- (312̄) Fe₃Pd₈ surface (C2/m), slab: large: learned potential, on a structure that it relaxed and DFT didn't O adsorption energy from a machine-learned potential (geometry optimized with that potential, not DFT) 0.086 eV
- W2NiB2 (Immm), (112) surface: learned potential, on a structure that it relaxed and DFT didn't O adsorption energy from a machine-learned potential (geometry optimized with that potential, not DFT) -1.154 eV
- FeCuAl (P4/nmm), (103) surface, slab: large: learned potential, on a structure that it relaxed and DFT didn't O adsorption energy from a machine-learned potential (geometry optimized with that potential, not DFT) -0.987 eV
- (013) η-Ta₂N₃ surface, slab: large: learned potential, on a structure that it relaxed and DFT didn't O adsorption energy from a machine-learned potential (geometry optimized with that potential, not DFT) -0.053 eV
- (110) Pt₂GeBi₃ surface (Pm): learned potential, on a structure that it relaxed and DFT didn't O adsorption energy from a machine-learned potential (geometry optimized with that potential, not DFT) 1.07 eV
- (010) ScInTe₃ surface (Cmc2₁): learned potential, on a structure that it relaxed and DFT didn't O adsorption energy from a machine-learned potential (geometry optimized with that potential, not DFT) 0.70 eV, S adsorption energy from a machine-learned potential (geometry optimized with that potential, not DFT) 1.02 eV, ΔE_O* − ΔE_S* (ML potential, geometry relaxed by the same potential and not by DFT) -0.323 eV
- Mn2CoSn3 (Cmmm), (001) surface, slab: large: learned potential, on a structure that it relaxed and DFT didn't O adsorption energy from a machine-learned potential (geometry optimized with that potential, not DFT) -0.41 eV
- (010) PdTe₄ surface (Pmna), slab: large: learned potential, on a structure that it relaxed and DFT didn't O adsorption energy from a machine-learned potential (geometry optimized with that potential, not DFT) 1.895 eV
- (100) B1 NbC surface: learned potential, on a structure that it relaxed and DFT didn't O adsorption energy from a machine-learned potential (geometry optimized with that potential, not DFT) 0.229 eV
- Sr3Ir2O9 (R-3c), (01-12) surface: learned potential, on a structure that it relaxed and DFT didn't O adsorption energy from a machine-learned potential (geometry optimized with that potential, not DFT) 3.23 eV, Cl adsorption energy from a machine-learned potential (geometry optimized with that potential, not DFT) 0.78 eV, ΔE_O* − ΔE_Cl* (ML potential, geometry relaxed by the same potential and not by DFT) 2.45 eV
- (101̄1) Pt₃Te₂ surface (R32), slab: large: learned potential, on a structure that it relaxed and DFT didn't O adsorption energy from a machine-learned potential (geometry optimized with that potential, not DFT) 2.22 eV, OH adsorption energy from a machine learning potential (structure relaxed with that potential, not DFT) 0.92 eV, OOH adsorption energy from a machine learning potential (structure relaxed with that potential, not DFT) 4.29 eV
- (100) HfTa₃C₄ surface (Pm3̄m), slab: large: learned potential, on a structure that it relaxed and DFT didn't O adsorption energy from a machine-learned potential (geometry optimized with that potential, not DFT) 0.005 eV